Simulation summary

Compound & Space group & System & Method & Remark & Result & expt. \\
\hline
Zr3TaTe8 & R-3m & sheet, 1 layer & rVV10 & doubtful & average DOS within approximately ±0.2 eV of the Fermi level 0.403 states/eV per atom & - \\
Ge1 S2 & No. 122 & - & DFT-r2SCAN & - & unit cell dimension a 5.661 angstrom; lattice parameter c 9.032 angstrom & a = 5.48, c = 9.14 Å (II) \\
As3 Cu1 Ni4 Y2 & No. 115 & neutral nickel antisite on the arsenic site (5-fold site), 30-atom cell, from the pure elements & DFT-HSE06 & doubtful: it includes the strain energy of another functional's geometry & ΔE_f 3.28 eV & - \\
Co2 Ga1 Hf1 & No. 225 & neutral missing gallium atom, 32-atom cell & HSE03 & - & average DOS within approximately ±0.4 eV of the Fermi level 0.659 states/eV per atom; spin polarization P close to the Fermi level -40.95 %; total spin moment per cell 18.08 Bohr magnetons; highest spin moment of any atom 1.568 Bohr magnetons & - \\
Cd3 Ga2 Ge1 O8 & No. 8 & - & DFT-HSE06 & - & calculated largest spacing between adjacent energy levels near the Fermi level 2.079 eV; calculated occupied-unoccupied gap 2.079 eV & - \\
Al3 Fe1 Si2 & No. 108 & neutral missing aluminum atom (9-fold site), 24-atom cell, from the pure elements & vdW-DF-cx & doubtful: it includes the strain energy of another functional's geometry & ΔE_f 1.37 eV & - \\
MnAu3 & - & (100) film, about 8 Å thick, with Pd for the outermost Au & DFT-HSE06 & - & work function 4.46 eV & - \\
As1 S2 Sb2 & No. 12 & chromium substituting for antimony (3-fold site), 1 in 12 & HSE06+D3(BJ) & - & substitutional energy -0.13 eV & - \\